HSE06 ΔSCF on r2SCAN+rVV10 geometries run on hydroxylated monoclinic HfO2(-111), with 2.3 terminal OH and 2.3 bridging OH per nm², O atom (in C8H10O2Ru; bonded to C) of the adsorbed product of the step Ru(dmbd)(CO)3 → Ru(dmbd)(CO)2* + CO (dmbd = 2,3-dimethylbutadiene), coverage 0.76 per nm² (remark: its lab check passed, but had no case like this; the product may have lower forms) finished: O 1s binding energy (referenced to the vacuum level of the adsorbate-free surface, calibrated to one measured line) = 538.28 eV, O 1s chemical shift referenced to the substrate's own O 1s line = 3.08 eV